Computed values

## Si-I, point defect S_{Si}, charge +1, spin 1/2, about C3v symmetry, nucleus: S with 4 Si at 2.42 to 2.46 Å, part of the defect, 2.45 Å from the atom with the most spin
HSE06 results
remark: the isotropic part lacks core polarization
³³S Fermi contact hyperfine coupling: 326 MHz
anisotropic ³³S hyperfine parameter b (A∥ = a + 2b): 0.34 MHz